r²SCAN shifted to the HSE06 gap run on Gd1 O9 Ta3 (Pnma) finished: refractive index at long wavelengths = 2.18, electronic permittivity = 4.76, refractive index at 589 nm = 2.24, birefringence at long wavelengths = 0.077, birefringence at 589 nm = 0.089, Abbe number = 31
r²SCAN+rVV10 run on Li1 Sb2 Se6 Tl3 (C2/m) finished: reflectance (450 nm) = 49 %, reflectance (550 nm) = 49 %, reflectance (633 nm) = 44 %, reflectance (650 nm) = 43 %
r²SCAN+U run on F9 In1 Tl3 V2 (C2/m) finished: volume = 16.7 Å³/atom
r²SCAN+rVV10 run on Cl6 Rb1 Sr1 Tl1 (P-31c) finished: nearest neighbours (Tl–Cl) = 2.61 Å, nearest neighbours (Sr–Cl) = 2.89 Å, nearest neighbours (Rb–Cl) = 3.23 Å
DFT-r2SCAN run on Y3Mg2Pd3 (P63/mcm) finished: permittivity at 633 nm (ε1) = -7.8, permittivity at 633 nm (ε2) = 16
DFT-r2SCAN run on Sc1 Te1 Zr1 (P4/nmm) (remark: metallic, and in good metals electrons carry most of the heat) finished: electronic thermal conductivity by Wiedemann Franz at 300 K = 25 W/(m K), bulk over shear modulus = 3.37, longitudinal sound speed = 4.44 km/s, transverse sound speed = 2.05 km/s, mean sound speed = 2.31 km/s, Debye temperature = 242 K, minimum lattice thermal conductivity = 0.59 W/(m K)
r²SCAN+rVV10 run on Ag1 Cd2 In1 Se4 (I-42m) finished: distance to the next valence band = 0.03 eV
r²SCAN+rVV10 run on Bi2 S4 Sr3 Te2 (R-3m) finished: elastic constant (C11) = 85.4 GPa, elastic constant (C12) = 22.8 GPa, elastic constant (C13) = 22.7 GPa, elastic constant (C33) = 47.1 GPa, elastic constant (C44) = 22.4 GPa, elastic constant (C14) = -9.2 GPa
DFT-r2SCAN run on C1 Ru3 Th1 (Pm-3m) finished: interband ε2 (3 eV) = 20, interband ε2 (5 eV) = 19
DFT-r2SCAN run on La8Ru3Rh (Cm) finished: theoretical band gap = 0.00 eV
DFT-r2SCAN run on Ag1 F6 Rh1 (P-1) finished: other spins edge below the valence band top = 0.32 eV, other spins edge above the conduction band bottom = 2.11 eV
r²SCAN + SOC run on Br2 Cl6 Li6 Mg1 (Fm-3m) finished: valence spin splitting = 0.00 meV, valence spin splitting coefficient α = 0.00 eV Å, conduction spin splitting = 0.00 meV, conduction spin splitting coefficient α = 0.00 eV Å
r²SCAN+rVV10 run on La2 Na3 Nd1 Te6 (C2/m) finished: mean electron mass = 0.49 m_e
DFT-r2SCAN run on Zr5BBi3 (P63/mcm) finished: elastic constant (C11) = 196 GPa, elastic constant (C12) = 70.3 GPa, elastic constant (C13) = 59.3 GPa, elastic constant (C33) = 201 GPa, elastic constant (C44) = 60.9 GPa
DFT-r2SCAN run on Ni3 Pd1 Rh1 (P-1) finished: field gradient Vzz (Rh) = 0.60 ×10²¹ V/m², field gradient's asymmetry (Rh) = 0.58, field gradient Vzz (Pd) = -1.45 ×10²¹ V/m², field gradient's asymmetry (Pd) = 0.91, quadrupole coupling size (Pd) = 23.1 MHz, highest NQR line (Pd) = 6.21 MHz
DFT-r2SCAN run on copper(III) oxide (Cmmm) finished: interband ε2 (0.5 eV) = 21, interband ε2 (0.75 eV) = 21, interband ε2 (1 eV) = 18, interband ε2 (1.25 eV) = 17, interband ε2 (1.5 eV) = 17, interband ε2 (2 eV) = 13